DFT results

Calculations on a single adsorbed aluminum atom on (111)-oriented iridium strained 3% in biaxial tension with r2SCAN+rVV10 (remark: the program warned about an electronic state) yield a distance to the nearest Ir atom (at the easiest hop's saddle) of 2.36 Å, a height above the clean surface's outermost atom (at the easiest hop's saddle) of 1.79 Å, a Bader charge (at the easiest hop's saddle) of 1.41 e and a magnitude of its Hirshfeld spin moment (at the easiest hop's saddle) of 0.00 μB.